Task: estimate the PBEsol ΔSCF on r²SCAN+rVV10 geometries result for a surface O atom (bonded to H and Si, and to Ta of the adsorbate; donating an H bond to O; 0.2 Å below the adsorbate-free surface's top heavy atom) beside intact adsorbed TaCl5 on α-cristobalite SiO$_{2}$ (101) with silanol number α$_{OH}$ = 4.9 nm⁻² (single silanols) (coverage 0.61 × 10¹⁴ cm⁻²) (remark: its lab check passed, but had no case like this).
Answer: O 1s XPS binding energy referred to the vacuum level of the surface before adsorption and calibrated to a single measured peak 539.07 eV and binding energy offset of the oxygen 1s photoemission peak from the substrate's own peak 1.13 eV

Task: estimate the PBEsol ΔSCF on r²SCAN+rVV10 geometries result for a surface O atom (bonded to H, and to Si of the adsorbate; donating an H bond to O; 1.1 Å below the adsorbate-free surface's top heavy atom) beside reacted SiHCl3 (split into Cl2H2OSi (with OH from the slab, with no bond to the surface) and Cl (on Al)) on a-Al$_{2}$O$_{3}$ (7.2 OH/nm²) (coverage 0.90 × 10¹⁴ cm⁻²) (remark: its lab check passed, but had no case like this; one small patch, and a learned potential made the glass; the surface is metastable, as it has a lower form; other products may be lower).
Answer: O 1s XPS binding energy referred to the vacuum level of the surface before adsorption and calibrated to a single measured peak 537.56 eV and binding energy offset of the oxygen 1s photoemission peak from the substrate's own peak 1.52 eV

Q: What does PBEsol ΔSCF on r²SCAN+rVV10 geometries give for a surface O atom (bonded to 2 Hf, and to C of the adsorbate; 0.6 Å below the adsorbate-free surface's top heavy atom) beside intact adsorbed hexafluorobutadiene on hydroxylated monoclinic HfO2(-111), with 2.3 terminal OH and 2.3 bridging OH per nm² (coverage 0.76 per nm²) (remark: its lab check passed, but had no case like this; a bond of the surface opens)?
A: The O 1s XPS binding energy referred to the vacuum level of the surface before adsorption and calibrated to a single measured peak is 537.00 eV and the binding energy offset of the oxygen 1s photoemission peak from the substrate's own peak is 1.65 eV.